{"compound": "TaTi2SiGe5", "space_group": "C2, #5", "method": "r2SCAN+D3(BJ)", "N(E) within ~0.4 eV of EF [states/eV per atom]": 0.310, "E_mix (ref. Ti2TaGe6 and Ti2TaSi6, both C222) [meV atom⁻¹]": 8.573}
{"compound": "NiCoSi", "space_group": "Pnma, #62", "system": "(110) face, 8.8 Å film", "method": "r2SCAN+rVV10", "magnetic moment per atom [μB/atom]": 0.47}
{"compound": "SnRh2", "space_group": "Pnma, #62", "system": "(001) face, 12.0 Å film", "method": "GGA-PBEsol", "N(E) within ~0.2 eV of EF [states/eV per atom]": 0.927}
{"compound": "Bi4Y3La5As2Te2", "space_group": "Cm, #8", "method": "r²SCAN", "calculated energy gap [eV]": 0.00}
{"compound": "AlGa5As5Sb", "space_group": "Pm, #6", "system": "substitutional Zn impurity at the Al site (Zn(Al)), 1 in 4", "method": "MACE-MPA-0 (machine-learned potential)", "ΔE_sub [eV]": 0.38}
{"compound": "Pt3Bi4Te2", "space_group": "P31m", "system": "(10-10) surface, 6.1 Å film", "method": "r²SCAN", "γ_surf [J m⁻²]": 0.65}
{"compound": "Ga4NP2Sb", "space_group": "Pmm2, #25", "system": "substitutional Se impurity at the Sb site (Se(Sb)), 1 in 4", "method": "r²SCAN", "N(E) within ~0.4 eV of EF [states/eV per atom]": 0.119}
{"compound": "ZrWO4", "space_group": "I41/amd", "method": "r²SCAN", "lattice parameter a [Å]": 4.969, "unit cell dimension c [Å]": 10.11, "ρ [g/cm³]": 9.021, "average nearest-neighbor distance [Å]": 2.142, "shortest interatomic distance [Å]": 2.130}